DFT results

* orthorhombic Rh2LiO4 in Pmn21: DFT (r2SCAN) density 6.38 g cm⁻³, decomposition energy (negative if stable) 7 meV/atom, cohesive energy (E_coh) 4.63 eV/atom, density of states at the Fermi level 0.37 per eV per atom
* Ge3AsTe6 in P21/m: r2SCAN+D4 density 6.02 g cm⁻³, decomposition energy (negative if stable) 85 meV/atom, density of states at the Fermi level 0.30 per eV per atom
* rhombohedral Ga7In8SbP16 in R3m: r2SCANh density 4.50 g cm⁻³, decomposition energy (negative if stable) 99 meV/atom
* CrB-type NbB in Cmcm: DFT (r2SCAN) density 7.54 g cm⁻³, decomposition energy (negative if stable) -49 meV/atom, cohesive energy (E_coh) 7.16 eV/atom, density of states at the Fermi level 0.23 per eV per atom; vs experimental value: density 7.5 g/cm³
* tetragonal VBeKO4 in I-4: DFT (r2SCAN) density 2.59 g cm⁻³, decomposition energy (negative if stable) -8 meV/atom, cohesive energy (E_coh) 5.63 eV/atom
* monoclinic MgCu3LiSi2S7 in Cc: DFT (r2SCAN) density 3.23 g cm⁻³, decomposition energy (negative if stable) 35 meV/atom, cohesive energy (E_coh) 4.05 eV/atom
* MnCrN2 in P4/mmm: DFT (r2SCAN) density 6.19 g cm⁻³, decomposition energy (negative if stable) 1 meV/atom, cohesive energy (E_coh) 4.80 eV/atom, density of states at the Fermi level 0.16 per eV per atom
* cubic Pt4KGe12 in Im-3: DFT (r2SCAN) density 8.54 g cm⁻³, decomposition energy (negative if stable) 37 meV/atom, cohesive energy (E_coh) 4.36 eV/atom, density of states at the Fermi level 0.54 per eV per atom